[PBEsol] Cu3NiPt2 in C2/m, no. 12, substitutional iron impurity at the platinum site (Fe_Pt), 1-in-12 replacement: substitution energy = 0.50 eV
[r2SCAN] RbSbSr (100) surface in P4/nmm, no. 129, 11.2 Å thick film: electron affinity χ = 1.88 eV
[PBEsol] Ag2GeTe3 (010) surface in Cmc2_1, no. 36, 11.4 Å thick film: calculated band gap = 0.20 eV [experimental value: bulk Ag2GeTe3 (phase not stated): band gap = 0.25 eV (electrical)]
[SG4] AgCuIn2Te4 in Pm, no. 6 (remark: doubtful: it includes the strain energy of another functional's geometry): mixing energy relative to CuInTe2 and AgInTe2 in the R3m structure = 0.281 meV/atom
[r2SCAN+SOC] C5Ti2WZr2 in R3m, no. 160: electronic DOS in a window of about ±0.4 eV centered on the Fermi energy = 0.237 states/eV per atom
[PET-OMat-S (machine-learned potential)] Ni3P (001) surface in Cmcm, no. 63, 6.6 Å thick film: specific surface energy = 1.94 J m⁻²
[SevenNet-0+D3(BJ) (machine-learned potential)] Cu4Ge2Se5S in P1: ΔH_f = -0.23 eV per atom
[PBEsol] As2Cr (100) surface in C2/m, no. 12, 3.8 Å thick film: work function Φ = 4.56 eV